Calculated properties

compound & space group & case & theory & remark & result \\
\hline
TaP & I4$_{1}$md & freestanding 1.09 nm (112) film, 10 atomic layers, unlike faces with the top one Ta-terminated & r²SCAN & magnetic here, unlike the bulk, perhaps spuriously & relaxed interlayer distance between layers 1 and 2 from the top (negative because their order is reversed) -0.055 Å; optimized spacing between layers 2 and 3, counted from the top surface 1.971 Å; optimized spacing between layers 3 and 4, counted from the top surface 0.466 Å \\
COH on Mo(110) & - & - & RPBE//rev-vdW-DF2 & the same calculation in rev-vdW-DF2 missed its lab check & ΔE$_{form}$ with CH$_{4}$, H$_{2}$O and H$_{2}$ gases as the energy reference 1.46 eV \\
SiH(CH$_{3}$)$_{2}$(ads) → SiHCH$_{3}$(ads) + CH$_{3}$(ads) on Cu(111) & - & - & harmonic transition-state theory on rev-vdW-DF2 & this method missed its lab check on barriers & log10 of the forward rate coefficient in s⁻¹ at 200 °C -0.5; log10 of the forward rate coefficient in s⁻¹ at 300 °C 1.8; log10 of the forward rate coefficient in s⁻¹ at 400 °C 3.4; log10 of the reverse rate constant in s⁻¹ at 300 °C, per site at unit coverages 9.0 \\
a-In-Ga-O (cation ratio In:Ga = 1:1) & - & Ga atom (bonded to 4 O; 3.23 Å from the defect) at an O vacancy (charge 0; the missing O was bonded to 2 In and 1 Ga; nearest metals Ga at 1.5 Å, In at 1.7 Å, In at 2.7 Å, Ga at 3.1 Å and Ga at 3.2 Å) & HSE06 on r²SCAN geometries & such values missed their lab check; a learned potential made the glass & C_Q(⁷¹Ga) 21.1 MHz \\
dissociation of an adsorbed C6 chain into CCCCC* and C* on the Ir(111) surface & - & chain-C6: a chain of bare carbon atoms & r²SCAN+rVV10//rev-vdW-DF2 & not checked against measurements & reaction energy relative to isolated adsorbed species, without coadsorbate interactions -0.15 eV \\
BBB on the Al-terminated (110) surface of Al$_{3}$Ta & - & - & RPBE//rev-vdW-DF2 & the same calculation in rev-vdW-DF2 missed its lab check & formation energy referenced to gas-phase BH$_{3}$ and H$_{2}$ -0.38 eV \\
gas-phase reaction ScCl3 → ScCl2 + Cl & - & - & r²SCAN-D4//PBE0-D3(BJ) & not checked against measurements & enthalpy change for the reaction at 298 K 503.3 kJ/mol \\
α-cristobalite SiO2(101) with 4.9 single silanols per nm² & - & C atom (in a molecule with no bond to the surface; bonded to O and 2 C; one of 2 alike) of intact adsorbed acetylacetone (enol), coverage 0.61 per nm² & HSE06 ΔSCF on r²SCAN+rVV10 geometries & its lab check passed, but had no case like this & C 1s binding energy (referenced to the vacuum level of the adsorbate-free surface, calibrated to one measured line) 293.41 eV \\
reaction MoBr$_{2}$(CO)$_{2}$(g) → MoBr$_{2}$(CO)(g) + CO(g) & - & - & B2GP-PLYP-D3(BJ)//ωB97X-D3(BJ) & not checked against measurements & BDE(0 K) 1.99 eV \\
amorphous indium gallium zinc oxide with an atomic ratio of In:Ga:Zn = 2:1:2 & - & Zn atom (bonded to 5 O; 3.64 Å from the defect) at interstitial H (charge -1; as H on metal; nearest metals Ga at 1.7 Å, Ga at 1.8 Å, In at 2.7 Å, Zn at 3.0 Å and Ga at 3.3 Å) & r²SCAN & such values missed their lab check; a learned potential made the glass; usually not the lowest form at this charge & C_Q(⁶⁷Zn) -15.5 MHz; quadrupole asymmetry parameter η 0.27 \\
bare Ru(0001) surface & - & inhibitor layer of benzotriazole (bound by benzotriazole → C6H5N3*), 1.57 nm² cell, 0.6 molecules per nm² & r²SCAN+rVV10 & - & work function 4.45 eV \\
amorphous silicon nitride with 20 at.% incorporated H (SiN:H, simulated as Si$_{44}$N$_{62}$H$_{26}$) & - & reaction Si-H + HF → Si-F + H2 of one molecule with one Si-H bond, at one 1.49 Å bond picked for a low product, with the attacked Si bonded to 1 H and 3 N, and the leaving H to 1 Si & PBE0-D3(BJ) on r²SCAN+rVV10 geometries & the glass is a bond-switching model & calculated band gap E$_{g}$ at Γ of the pristine host (no molecule present) 6.19 eV; calculated E$_{g}$ (supercell, Γ, pre-reaction complex) 6.07 eV; calculated E$_{g}$(Γ) at the transition state 6.09 eV; calculated Γ-point band gap of the product supercell 6.11 eV \\
isolated neutral Fe–In atom pair & - & lowest electronic state found, classical scattering by the repulsive part of the potential, by centre-of-mass energy & scalar-relativistic r²SCAN & not checked against measurements & cross section for momentum transfer at an energy of 100 eV 4.39 Å²; cross section for momentum transfer at an energy of 300 eV 2.70 Å²; cross section for momentum transfer at an energy of 1000 eV 1.44 Å²; cross section for momentum transfer at an energy of 3000 eV 0.771 Å² \\
bixbyite In$_{2}$O$_{3}$ & Ia-3 & H$_{i}$–N$_{O}$ center, charge 0, C1 symmetry, local vibrational mode: the 3rd highest of 4, a bend or wag of H across its bond to N & PBEsol at r²SCAN's lattice & - & harmonic vibrational frequency 778 cm^-1 \\
gaseous SbH2(OEt) & - & name: ethoxodihydridoantimony & ωB97M-V//ωB97X-D3(BJ) & - & Sb 5p character of the vertically ionized orbital 59 %; Sb 5s character of the vertically ionized orbital 17 %; H 1s character of the vertically ionized orbital 15 %; √⟨r²⟩ of the orbital emptied upon vertical ionization 1.8 Å \\
wurtzite GaN & P6$_{3}$mc & Ge$_{N}$ defect, charge 0, spin 1/2, about C1 symmetry, nucleus: Ga with 3 N at 1.91 to 1.93 Å and 1 Ge at 2.33 Å, 2.33 Å from the atom with the most spin & PBEsol on HSE06 geometries & - & ⁶⁹Ga quadrupole coupling constant 29.4 MHz; atomic spin population (Voronoi partitioning) 0.135 electrons \\
wurtzite InN & P6$_{3}$mc & As$_{In}$ defect, charge +2 & PBEsol & the host's gap nearly or wholly closes in this functional & on-site force constant of As along the softest direction 25.1 eV/Å²; As self-force constant in the principal direction of intermediate stiffness 25.5 eV/Å²; largest eigenvalue of the on-site force-constant matrix of As 25.5 eV/Å² \\
α-Al2O3 & R-3c & Cd on Al's site, in its lowest form at each charge & HSE06 & not checked against measurements & formation enthalpy change ΔH$_{f}$ of the defect (q = -1, E$_{F}$ = E$_{VBM}$) at -1.5% hydrostatic volumetric strain 301 meV; formation enthalpy change ΔH$_{f}$ of the defect (q = -1, E$_{F}$ = E$_{VBM}$) at +1.5% hydrostatic volumetric strain -294 meV; formation energy at -2% (001) biaxial strain relative to the unstrained crystal, charge state -1, Fermi level at the valence band maximum 689 meV; formation energy at +2% (001) biaxial strain relative to the unstrained crystal, charge state -1, Fermi level at the valence band maximum -874 meV; change in defect formation energy at -1% strain under uniaxial stress along [100] for charge state -1, most favorable orientation, Fermi level at the VBM 116 meV; change in defect formation energy at +1% strain under uniaxial stress along [100] for charge state -1, most favorable orientation, Fermi level at the VBM -158 meV \\
dangling bond on an As atom back-bonded to one As, one Ga and one In, near the interface between Al$_{2}$O$_{3}$ and In$_{0.5}$Ga$_{0.5}$As(001) terminated by As & - & 1.4 Å into the In0.5Ga0.5As from interface 2, the lower As-terminated (001) face of In0.5Ga0.5As against Al2O3, total charge 0, reaction: As• + NH3 → As-NH2 + H & r²SCAN + harmonic transition-state theory & one path at one site in one model; the bonds that change differ from those named; the released atom ends up bonded, not free; only H's modes are counted, with one too many at the saddle; no tunnelling; not checked against measurements & k$_{f}$,H/k$_{f}$,D at 125 °C 3.4; k$_{f}$,H/k$_{f}$,D at 400 °C 1.8 \\
Ca-doped m-ZrO$_{2}$ (space group P21/c), 3.12 cat.% Ca, with 1.56% compensating and 3.12% uncompensated vacancies on the O sites & - & stress-free, one quasi-random Zr31CaO61 cell & r²SCAN+rVV10 & only r2SCAN+rVV10 found the lowest electronic state & average QTAIM atomic charge of Ca 1.50 e; average QTAIM atomic charge of Zr 2.60 e; average QTAIM atomic charge of O -1.35 e \\
dissociative (e,2e) reaction of gas-phase BH$_{2}$(NCO) leading to neutral BH(NCO) and the H⁺ ion & - & - & PBE0-D3(BJ)//ωB97X-D3(BJ) & not checked against measurements & thermochemical reaction threshold ΔE(0 K) 17.80 eV \\
substrate-free SnO$_{2}$ film (tetragonal rutile, P42/mnm) with (101) orientation and 6 layers of cations & - & bare & r²SCAN+rVV10 & the same calculation in HSE06 missed its lab check; the k-mesh can miss a band edge & bulk-referenced ionization potential (average of the two surfaces) 7.79 eV \\
Si(100)-(2×1), with one H on each dimer atom & - & Cl atom (in Cl3Ge; bonded to Ge; one of 3 alike) of reacted GeCl4 (split into Cl3Ge (on Si) and Cl (on Si)), coverage 0.85 per nm² & r²SCAN on r²SCAN+rVV10 geometries & other products may be lower & Cl Bader charge (ground state) -0.52 e; Bader charge on Cl in the core-hole state, including the charge of the hole 0.11 e; adsorbate's uptake of Bader electrons in response to core ionisation (overstates the charge transfer) 0.33; initial-state ΔBE(Cl 2p3/2) range across like atoms (max − min) 0.11 eV \\
Si-Si bond oxidation by peracetic acid in water (Si cluster model Si(SiH$_{3}$)$_{2}$(OH)-SiH$_{3}$) & - & 3 further explicit waters, etchant at 1 mol/L, multistep oxidation & ωB97M-V/C-PCM//B3LYP-D4 & this method missed its lab check & free energy of the pre-reaction complex with respect to the isolated reactants at 25 °C 27.8 kJ/mol; relative Gibbs energy of TS1 (Si-O formation, 25 °C, separated reactants taken as zero) 90.3 kJ/mol; ΔG(separated reactants → intermediate adduct) at 25 °C 86.0 kJ/mol; G$_{rel}$ of TS2 (Si–O formation, Si–Si and O–O scission, 25 °C, zero at isolated reactants) 94.8 kJ/mol; relative free energy of the product complex (PC) at 25 °C, with the sum of the isolated reactants set to zero -506.3 kJ/mol \\